Computed values

Calculations on orthorhombic In₂Al₂PAs₃ (space group Cmmm, no. 65) (under 2 GPa pressure) with r2SCAN meta-GGA yield a volume per atom of 20 Å^3/atom.

With rev-vdW-DF2, we obtain for monoclinic HfPt₂S₆ (space group C2/m, no. 12) a volume per atom of 21 Å^3/atom.

With rev-vdW-DF2, we obtain for trigonal InSc₂AlO₅ (space group P3m1, no. 156) a volume per atom of 13 Å^3/atom.

Calculations on Pb4HgTe5 (space group C2/m) with DFT (PBEsol) yield a volume per atom of 32 Å^3/atom.